First-principles data

rutile O2Ti, Mg–Mg complex (MgTi–MgTi), charge -1, spin 1/2, about C1 symmetry, nucleus: Mg with 6 O at 1.90 to 2.07 Å, part of the defect, 2.07 Å from the atom with the most spin by DD-PBE0 on HSE06 geometries (remark: this charge is never the stable one; the sign means little, as η is near 1) => C_Q(²⁵Mg) 3.95 MHz
substitutional Ga on the Si site near the interface of SiO2 on the polar faces of Al0.25Ga0.75N, Al0.25Ga0.75N(0001) metal face/a-SiO2 interface 1, 6.0 Å into the SiO2, at a site bonded to 4 O by HISS (remark: one site in one model; involves a charge at which the stack's own anions bond to each other; the same calculation in HSE06 missed its lab check) => E(+1/0) − E_V, with E_V of Al0.25Ga0.75N 0.72 eV